HSE06 with spin-orbit coupling where it matters, at 300 K predicts that SrO3 (space group Aea2) has a conduction-band DOS effective mass from HSE06 of 1.19 m_e.

HSE06 with spin-orbit coupling where it matters, at 300 K gives BaTe2O6 (space group Cmcm) a conduction-band DOS effective mass from HSE06 of 1.13 m_e.

HSE06 with spin-orbit coupling where it matters, at 300 K gives TiW2O8 (space group C2/c) a conduction-band DOS effective mass from HSE06 of 2.78 m_e.

HSE06 with spin-orbit coupling where it matters, at 300 K gives β-Al2TiO5 (space group Cmcm) a conduction-band DOS effective mass from HSE06 of 2.82 m_e.

HSE06 with spin-orbit coupling where it matters, at 300 K predicts that HfNdSbO6 (space group P312) (remark: without spin-orbit coupling) has a conduction-band DOS effective mass from HSE06 of 0.48 m_e.

HSE06 with spin-orbit coupling where it matters, at 300 K predicts that huntite-type TbGa3B4O12 (remark: without spin-orbit coupling) has a conduction-band DOS effective mass from HSE06 of 0.54 m_e.

HSE06 with spin-orbit coupling where it matters, at 300 K predicts that Sn2SrBa3O6 (space group P-3m1) has a conduction-band DOS effective mass from HSE06 of 1.04 m_e.

HSE06 with spin-orbit coupling where it matters, at 300 K predicts that ZnMgO2 (space group Pmc2_1) has a conduction-band DOS effective mass from HSE06 of 0.32 m_e.

HSE06 with spin-orbit coupling where it matters, at 300 K gives Y2BaO4 (space group Pnma) a conduction-band DOS effective mass from HSE06 of 0.70 m_e.

HSE06 with spin-orbit coupling where it matters, at 300 K gives SnTi2O6 (space group P-31m) a conduction-band DOS effective mass from HSE06 of 1.29 m_e.

HSE06 with spin-orbit coupling where it matters, at 300 K predicts that zircon-type ScVO4 (space group I41/amd) has a conduction-band DOS effective mass from HSE06 of 1.07 m_e.

HSE06 with spin-orbit coupling where it matters, at 300 K gives Ruddlesden–Popper Sr3Ti2O7 (space group I4/mmm) a conduction-band DOS effective mass from HSE06 of 1.41 m_e.

HSE06 with spin-orbit coupling where it matters, at 300 K gives La2SrO4 (space group Fd-3m) a conduction-band DOS effective mass from HSE06 of 0.48 m_e.

HSE06 with spin-orbit coupling where it matters, at 300 K predicts that Ba2Bi2O5 (space group P21/c) has a conduction-band DOS effective mass from HSE06 of 0.61 m_e.

HSE06 with spin-orbit coupling where it matters, at 300 K predicts that SnCa2O4 (space group Fd-3m) has a conduction-band DOS effective mass from HSE06 of 0.37 m_e.

HSE06 with spin-orbit coupling where it matters, at 300 K gives AgAsO3 (space group R-3) a conduction-band DOS effective mass from HSE06 of 0.30 m_e.

HSE06 with spin-orbit coupling where it matters, at 300 K predicts that thortveitite-type Cd2As2O7 (space group C2/m) has a conduction-band DOS effective mass from HSE06 of 0.32 m_e.

HSE06 with spin-orbit coupling where it matters, at 300 K predicts that mullite-type Ga4Bi2O9 has a conduction-band DOS effective mass from HSE06 of 0.79 m_e.

HSE06 with spin-orbit coupling where it matters, at 300 K predicts that cubic WMgPb2O6 has a conduction-band DOS effective mass from HSE06 of 1.68 m_e.

HSE06 with spin-orbit coupling where it matters, at 300 K gives Sc4Sr3O9 (space group R3) a conduction-band DOS effective mass from HSE06 of 0.77 m_e.

HSE06 with spin-orbit coupling where it matters, at 300 K predicts that ZrGeO4 (space group I41/a) has a conduction-band DOS effective mass from HSE06 of 3.51 m_e.

HSE06 with spin-orbit coupling where it matters, at 300 K predicts that SnHfO4 (space group Cmmm) (carriers: electrons) has a conduction-band DOS effective mass from HSE06 of 0.36 m_e.

HSE06 with spin-orbit coupling where it matters, at 300 K predicts that Ga4Ca3O9 (space group P-1) (carriers: electrons) has a conduction-band DOS effective mass from HSE06 of 0.40 m_e.

HSE06 with spin-orbit coupling where it matters, at 300 K predicts that Be2PN3 (space group Cmc21) has a conduction-band DOS effective mass from HSE06 of 0.56 m_e.